{"compound": "Cs2Tb2HfTe6", "space_group": "C2/m, no. 12", "method": "HSE", "remark": "4f levels left out", "computed energy band gap [eV]": 1.45}
{"compound": "C14H12O8S", "space_group": "P-1, no. 2", "method": "r2SCAN+rVV10", "computed energy band gap [eV]": 3.49}
{"compound": "Y7InSe5", "space_group": "Cmcm", "method": "HSE", "computed energy band gap [eV]": 0.00}
{"compound": "Sc2V3O8", "space_group": "P-1, no. 2", "method": "HSE", "computed energy band gap [eV]": 1.98}